First-principles data

formula; system; theory; result
clean GaN(11-20) surface; "reaction PH3(g) → PH2* + H* (dissociative adsorption; PH2 goes to the Ga atom and H to the N atom) at two bonded surface atoms (bare Ga and bare N), 1.14 nm² surface cell"; r2SCAN+rVV10; "TS bond length of the new P-Ga bond 2.38 Å; TS bond length of the new H-N bond 1.50 Å; TS bond length of the scissile P-H bond 1.64 Å; imaginary wavenumber of the transition state (lower limit) 1265 cm⁻¹"
clean GaAs(110) surface; "reaction PH3(g) → PH2* + H* (dissociative adsorption; PH2 goes to the Ga atom and H to the Bi atom) at two bonded surface atoms (bare Ga and bare Bi), surface cell area 1.35 nm²"; r2SCAN+rVV10; "d(P–Ga) at the TS (bond formed) 2.56 Å; d(H–Bi) at the TS (bond formed) 2.14 Å; TS bond length of the P–H bond that is cleaved 1.86 Å; lower bound on ν‡ (imaginary mode, absolute value) 768 cm⁻¹"